Calculated properties

1. InAl3P2Sb2 (Cm), +2% biaxial strain in the (001) plane, other dimensions held: r2SCAN+SOC energy difference ΔE with respect to the unstrained lattice 9.580 meV per atom, average of the two in-plane principal stresses (tension taken as positive) 2.846 GPa
2. Al2 N1 P1 (R3m, no. 160), (0001) biaxial strain, ε = -3%: DFT (LDA) energy difference ΔE with respect to the unstrained lattice 18.60 meV per atom, average of the two in-plane principal stresses (tension taken as positive) -6.331 GPa
3. Cd3 Mg3 Se5 Te1 (P3m1, no. 156), uniaxial [0001] strain of -1.6%: MACE-MPA-0 (machine-learned potential) energy difference ΔE with respect to the unstrained lattice 1.223 meV per atom, σ (uniaxial, tension positive) -0.813 GPa
4. Al2 As5 B2 In1 (R3m, no. 160), +1.12% [11-20]/[0001] shear strain: DFT-r2SCAN energy difference ΔE with respect to the unstrained lattice 0.333 meV per atom, shear stress 0.472 GPa
5. wolframite-type indium niobate, +4.5% [100]/[010] shear strain: PET-MAD-S 1.6 (machine-learned potential) energy difference ΔE with respect to the unstrained lattice 4.048 meV per atom, shear stress 2.497 GPa
6. cubic ceria, (110) biaxial strain, ε = -4.5%: SevenNet-l3i5 (machine-learned potential) energy difference ΔE with respect to the unstrained lattice 47.84 meV per atom, average of the two in-plane principal stresses (tension taken as positive) -13.08 GPa
7. magnesium oxide (P3m1, no. 156), +1.2% [1-100]/[11-20] shear strain: PET-OMat-S (machine-learned potential) energy difference ΔE with respect to the unstrained lattice 0.284 meV per atom, shear stress 0.612 GPa
8. Bi1 F1 Te1 (P6_3mc, no. 186), (0001) biaxial strain, ε = -2%: PET-MAD-S 1.6 (machine-learned potential) energy difference ΔE with respect to the unstrained lattice 6.564 meV per atom, average of the two in-plane principal stresses (tension taken as positive) -1.932 GPa
9. wurtzite magnesium selenide, +1.5% biaxial strain parallel to (11-20), zero out-of-plane strain: DFT-PBEsol energy difference ΔE with respect to the unstrained lattice 3.718 meV per atom, average of the two in-plane principal stresses (tension taken as positive) 1.479 GPa
10. α-AgGaO2 (R-3m), -1% uniaxial strain along [0001]: DFT (LDA) energy difference ΔE with respect to the unstrained lattice 1.575 meV per atom, σ (uniaxial, tension positive) -4.297 GPa
11. As1 B3 P1 Sb1 (Cm, no. 8), uniaxial [100] strain of +0.8%: DFT-r2SCAN energy difference ΔE with respect to the unstrained lattice 0.885 meV per atom, σ (uniaxial, tension positive) 2.553 GPa
12. Br2 I3 In1 K4 (C2/m, no. 12), uniaxial [010] strain of +2%: DFT-r2SCAN energy difference ΔE with respect to the unstrained lattice 1.542 meV per atom, σ (uniaxial, tension positive) 0.576 GPa
13. Al1 Zn3 (C2/m, no. 12), (010) biaxial strain, ε = +2%: DFT-HSE06 (remark: doubtful: the k-mesh, or the interpolation on it, may be too coarse) energy difference ΔE with respect to the unstrained lattice 0.429 meV per atom, average of the two in-plane principal stresses (tension taken as positive) 0.170 GPa
14. ordered TlAuSe1.5S0.5 (Amm2, no. 38), uniaxial [010] strain of +1.2%: DFT-HSE06 energy difference ΔE with respect to the unstrained lattice 0.308 meV per atom, σ (uniaxial, tension positive) 0.298 GPa
15. ordered Mg0.25Cd0.25Zn0.5S (P-42m, no. 111), (001) biaxial strain, ε = -2%: PET-OMAD-S (machine-learned potential) energy difference ΔE with respect to the unstrained lattice 3.762 meV per atom, average of the two in-plane principal stresses (tension taken as positive) -1.440 GPa
16. Hg4CdSeTe4 (R3m), +3.6% shear strain between [11-20] and [0001]: DFT-r2SCAN energy difference ΔE with respect to the unstrained lattice 1.569 meV per atom, shear stress 0.412 GPa